Calculated properties

ωB97X-D3(BJ) gives the exit-channel complex of the protolysis TiHBr3(g) + H2(g) → TiH2Br2(g) + HBr(g) (singlet) a Ti-Br distance (bond that the reaction breaks) of 2.69 Å, a Ti-Br Mayer bond order (bond that the reaction breaks) of 0.41, a H-H distance (bond that the reaction breaks) of 2.59 Å, a H-H Mayer bond order (bond that the reaction breaks) of 0.00, a Ti-H distance (bond that the reaction forms) of 1.66 Å and a Ti-H Mayer bond order (bond that the reaction forms) of 0.85.